Calculated properties

third transition state in the aqueous cleavage of the Si-H bond of SiHF2-H by HF2⁻, 3 further explicit waters, etchant at 1 mol/L, associative path; at this point: Si-H breaks and H transfer by B3LYP-D4/C-PCM -> length of the Si–H bond to the leaving group 1.673 Å, magnitude of the imaginary frequency ν‡ 655 cm-1
third transition state in the aqueous cleavage of the Si-H bond of Si(NH2)3-H (a cluster model of hydrogen-rich nitride or polysilazane) by water, 3 further explicit waters, in pure water, associative path; at this point: Si-H breaks by B3LYP-D4/C-PCM -> length of the Si–H bond to the leaving group 2.398 Å, magnitude of the imaginary frequency ν‡ 415 cm-1
transition state of the gas-phase oxidative addition Ir(acac)(CO)2 + SiH4 → IrH(SiH3)(acac)(CO)2, singlet path; acac: acetylacetonate by ωB97X-D3(BJ) -> length of the breaking Si–H bond 1.60 Å, Si-H Mayer bond order (breaking bond) 0.70, incipient Ir–Si bond distance 2.58 Å, Mayer bond order (MBO) of the Ir–Si bond being formed 0.45, incipient Ir–H bond distance 1.88 Å, Mayer bond order (MBO) of the Ir–H bond being formed 0.24
second transition state in the aqueous cleavage of the Si-H bond of SiH(SiH3)2-H (a cluster model of silicon) by HF2⁻ with NH4⁺, 3 further explicit waters, etchant at 1 mol/L, its parts already together, associative path; at this point: Si-H breaks and H transfer by B3LYP-D4/C-PCM -> length of the Si–H bond to the leaving group 1.848 Å, magnitude of the imaginary frequency ν‡ 244 cm-1
second transition state in the aqueous cleavage of the Si-H bond of Si(OH)3-H by HF, 3 further explicit waters, etchant at 1 mol/L, associative path; at this point: Si-H breaks and H transfer by B3LYP-D4/C-PCM -> length of the Si–H bond to the leaving group 1.720 Å, magnitude of the imaginary frequency ν‡ 744 cm-1
gaseous SiH2ClI⁻, doublet, anion of: chloroiodosilane by ωB97X-D3(BJ) -> centre-to-ligand Si–H distance 1.490 Å, distance between Si and Cl 2.235 Å, distance between Si and I 2.750 Å, θ(Cl–Si–H) 98 deg, θ(Cl–Si–I) 161 deg, angle between two Si–H bonds 107 deg
the transition state of the gas-phase protolysis SiH3N(CH3)2 + HCOOH → SiH2(N(CH3)2)(OCHO) + H2, singlet path by ωB97X-D3(BJ) -> length of the breaking Si–H bond 1.75 Å, Si-H Mayer bond order (breaking bond) 0.42, length of the breaking H–O bond 1.33 Å, H-O Mayer bond order (breaking bond) 0.32, incipient Si–O bond distance 1.93 Å, Mayer bond order (MBO) of the Si–O bond being formed 0.64
saddle point for the gas-phase SiH3N(CH3)2 + SiCl4 → SiH2ClN(CH3)2 + SiHCl3 ligand-exchange reaction, singlet-state reaction by ωB97X-D3(BJ) -> incipient Si–H bond distance 1.58 Å, Mayer bond order (MBO) of the Si–H bond being formed 0.55
intermediate in the aqueous cleavage of the Si-H bond of SiH(GeH3)F-H (a cluster model of SiGe) by HF2⁻, 3 further explicit waters, etchant at 1 mol/L, associative path; at this point: adduct by B3LYP-D4/C-PCM -> length of the Si–H bond to the leaving group 1.484 Å
third transition state in the aqueous oxidation of the Si-H bond of Si(NH2)3-H (a cluster model of hydrogen-rich nitride or polysilazane) by H2O2, 3 further explicit waters, etchant at 1 mol/L, multistep oxidation; at this point: Si-O forms by B3LYP-D4/C-PCM -> length of the Si–H bond to the leaving group 1.504 Å, magnitude of the imaginary frequency ν‡ 81 cm-1, Si···O distance for the bond being formed 2.338 Å, forming bond–leaving group bond angle 89 deg
intermediate in the aqueous cleavage of the Si-H bond of SiH(GeH3)2-H (a cluster model of SiGe) by HF2⁻, 3 further explicit waters, etchant at 1 mol/L, associative path; at this point: adduct by B3LYP-D4/C-PCM -> length of the Si–H bond to the leaving group 1.486 Å, silicon–fluorine distance in the new bond 1.984 Å, angle between the newly bound group and the leaving group at the reaction center 85 deg
the first transition state in the aqueous cleavage of the Si-H bond of SiH(SiH3)2-H (a cluster model of silicon) by H2F3⁻, 3 further explicit waters, etchant at 1 mol/L, associative path; at this point: Si-F forms and 2 H transfers by B3LYP-D4/C-PCM -> length of the Si–H bond to the leaving group 1.485 Å, magnitude of the imaginary frequency ν‡ 136 cm-1, Si···F distance for the bond being formed 2.124 Å, forming bond–leaving group bond angle 82 deg
second transition state in the aqueous cleavage of the Si-H bond of Si(SiH3)3-H (a cluster model of silicon) by water (helped by ethylenediamine), 3 further explicit waters, etchant at 1 mol/L, associative path; at this point: Si-H breaks and H transfer by B3LYP-D4/C-PCM -> length of the Si–H bond to the leaving group 2.030 Å, magnitude of the imaginary frequency ν‡ 1210 cm-1
TS(SiHCl3 + Si2H6 → SiH3SiCl3 + SiH4, gas-phase silylation), singlet-state reaction by ωB97X-D3(BJ) -> incipient Si–H bond distance 1.72 Å, Mayer bond order (MBO) of the Si–H bond being formed 0.35
gas-phase ligand-exchange reaction SiH3N(CH3)2 + Al(CH3)2Cl → SiH2ClN(CH3)2 + AlH(CH3)2 by ωB97X-D3(BJ) -> reacting Si-H bond length in reactant 1 1.49 Å, Si–H Mayer bond order in the first reactant (reacting bond) 0.95, q(Si) (Hirshfeld, reactant 1) 0.34 e, separation between the Al and Cl atoms of the second reactant's reacting bond 2.11 Å, BO_Mayer(Al–Cl) of the reacting bond in reactant 2 1.14, Hirshfeld charge on Al in the second reactant 0.58 e
pre-reaction complex of the gas-phase oxidative addition MoBr4 + SiH4 → MoH(SiH3)Br4, triplet state by ωB97X-D3(BJ) -> r_Si–H (bond cleaved in the reaction) 1.51 Å, MBO(Si–H) for the bond broken during the reaction 0.68, molybdenum–silicon distance for the bond that the reaction forms 3.16 Å, Mayer bond order for the molybdenum–silicon bond established in the course of the reaction 0.19, molybdenum–hydrogen distance for the bond that the reaction forms 1.98 Å, Mayer bond order for the molybdenum–hydrogen bond established in the course of the reaction 0.24
second intermediate in the aqueous cleavage of the Si-H bond of Si(NH2)3-H (a cluster model of hydrogen-rich nitride or polysilazane) by water, 3 further explicit waters, in pure water, associative path; at this point: adduct by B3LYP-D4/C-PCM -> length of the Si–H bond to the leaving group 1.525 Å
the second intermediate in the aqueous cleavage of the Si-H bond of Si(SiH3)(NH2)(OH)-H (a cluster model of silicon with nitrogen) by HF2⁻, 3 further explicit waters, etchant at 1 mol/L, associative path; at this point: adduct by B3LYP-D4/C-PCM -> length of the Si–H bond to the leaving group 1.520 Å, silicon–fluorine distance in the new bond 1.751 Å, angle between the newly bound group and the leaving group at the reaction center 171 deg
aqueous Si(GeH3)F2-H, before any attack on the bond shown by the dash by B3LYP-D4/C-PCM -> length of the Si–H bond to the leaving group 1.476 Å
the third transition state in the aqueous cleavage of the Si-H bond of Si(OSiH3)3-H (a cluster model of silicon's native oxide) by H2F3⁻, 3 further explicit waters, etchant at 1 mol/L, associative path; at this point: Si-H breaks and 3 H transfers by B3LYP-D4/C-PCM -> length of the Si–H bond to the leaving group 1.752 Å, magnitude of the imaginary frequency ν‡ 541 cm-1
intermediate in the aqueous cleavage of the Si-H bond of Si(SiH3)3-H (a cluster model of silicon) by water (helped by NH3), 3 further explicit waters, etchant at 1 mol/L, associative path; at this point: adduct by B3LYP-D4/C-PCM -> length of the Si–H bond to the leaving group 1.494 Å, silicon–oxygen distance in the new bond 1.872 Å, angle between the newly bound group and the leaving group at the reaction center 87 deg
second transition state in the aqueous oxidation of the Si-H bond of Si(SiH3)(PH2)(OH)-H (a cluster model of silicon with phosphorus) by peracetic acid, 3 further explicit waters, etchant at 1 mol/L, multistep oxidation; at this point: H-O forms, Si-H breaks, O-O breaks and H transfer by B3LYP-D4/C-PCM -> length of the Si–H bond to the leaving group 1.558 Å, magnitude of the imaginary frequency ν‡ 574 cm-1
the second transition state in the aqueous cleavage of the Si-H bond of Si(SiH3)(CH3)(OH)-H (a cluster model of silicon with carbon) by water, 3 further explicit waters, in pure water, associative path; at this point: Si-H breaks and 2 H transfers by B3LYP-D4/C-PCM -> length of the Si–H bond to the leaving group 1.686 Å, magnitude of the imaginary frequency ν‡ 635 cm-1
gas-phase ligand-exchange reaction SiHCl3 + SiH2I2 → SiCl3I + SiH3I by ωB97X-D3(BJ) -> reacting Si-H bond length in reactant 1 1.47 Å, Si–H Mayer bond order in the first reactant (reacting bond) 0.94, q(Si) (Hirshfeld, reactant 1) 0.35 e, separation between the Si and I atoms of the second reactant's reacting bond 2.41 Å, BO_Mayer(Si–I) of the reacting bond in reactant 2 1.18, Hirshfeld charge on Si in the second reactant 0.24 e
the gas-phase addition MoOCl4 + SiH4 → MoH(SiH3O)Cl4 by ωB97X-D3(BJ) (remark: a species has a lower, rearranged form) -> d(Si–H) of the broken bond in the product 4.27 Å, Mayer bond index for the cleaved Si-H bond in the product 0.00, r_Mo–H (new bond, product geometry) 1.62 Å, product Mayer bond order for the newly created Mo–H bond 0.86, r_Si–O (new bond, product geometry) 1.69 Å, product Mayer bond order for the newly created Si–O bond 0.89